Computed values

Q: What does GFN1-xTB (tight binding) give for wurtzite AsGa in #186?
A: The second-order elastic constant C44 is 23.84 GPa.

Q: What does AM05 give for titanium phosphide (TiP) in #225?
A: The second-order elastic constant C44 is 57.51 GPa, the VRH Poisson's ratio is 0.251, the aggregate compressional wave velocity V_P is 7.796 km s⁻¹, the transverse elastic wave velocity in the polycrystal is 4.495 km s⁻¹ and the Debye temperature from elastic constants is 603.7 K.

Task: estimate the PET-OMat-S (machine-learned potential) result for Al4N3P in #156.
Answer: second-order elastic constant C44 75.07 GPa

Q: What does PET-MAD-S 1.6 (machine-learned potential) give for AsGaInSb in #156?
A: The second-order elastic constant C44 is 23.24 GPa.

Task: estimate the PET-OMAD-S (machine-learned potential) result for CHfNNb in #123 (on the lattice of TiNbCN).
Answer: second-order elastic constant C44 125.5 GPa, VRH Poisson's ratio 0.289, aggregate compressional wave velocity V_P 7.403 km s⁻¹, transverse elastic wave velocity in the polycrystal 4.033 km s⁻¹ and Debye temperature from elastic constants 616.9 K

Q: What does GGA-PBE give for C2HfSi in #115?
A: The second-order elastic constant C44 is 31.47 GPa, the VRH Poisson's ratio is 0.372, the aggregate compressional wave velocity V_P is 5.702 km s⁻¹, the transverse elastic wave velocity in the polycrystal is 2.570 km s⁻¹ and the Debye temperature from elastic constants is 366.4 K.

Q: What does MACE-MPA-0 (machine-learned potential) give for tungsten molybdenum nitride (W4MoN5) in #187?
A: The second-order elastic constant C44 is 189.7 GPa, the VRH Poisson's ratio is 0.307, the aggregate compressional wave velocity V_P is 7.065 km s⁻¹, the transverse elastic wave velocity in the polycrystal is 3.729 km s⁻¹ and the Debye temperature from elastic constants is 578.8 K.

Task: estimate the PET-OMAD-S (machine-learned potential) result for NbGe2 in I4/mmm.
Answer: second-order elastic constant C44 123.5 GPa, VRH Poisson's ratio 0.221, aggregate compressional wave velocity V_P 5.660 km s⁻¹, transverse elastic wave velocity in the polycrystal 3.387 km s⁻¹ and Debye temperature from elastic constants 443.1 K